crystal & system & method & remark & infrared intensity (per cell, field normal to the surface) [km/mol] \\
\hline
Rh(111) (clean) & band of the antisymmetric Ti-Cl stretch of Cl bonded to Rh and Ti (one mode per cell) at the reacting site before the step TiCl3* → TiCl2* + Cl* (earlier: TiCl4 dissociates at its bond to Cl), A_cell = 1.0 nm² & r2SCAN+rVV10 & not checked against measurements & 0.0 \\